First-principles data

Crystal & Case & Functional & Remark & Closest approach of the molecule's Mo to any inhibitor H atom [Å] & Precursor Mo height above the top non-hydrogen atom of the undisturbed layer [Å] & Adsorbate net charge from Bader analysis [e] \\
\hline
bare cubic-phase TaN(100) with a distortion & MoCl5 adsorbed on a full inhibitor layer of pyridine (bound by pyridine → C5H4N* + ½ H2; 5.2 per nm²), less one molecule per cell,, simulation cell cross-section 1.54 nm² & r²SCAN+rVV10 & the adsorbed precursor is ionized, so this holds only at about one per cell; the ideal slab's distortion is peculiar to this cell & 2.88 & 3.2 & -0.89 \\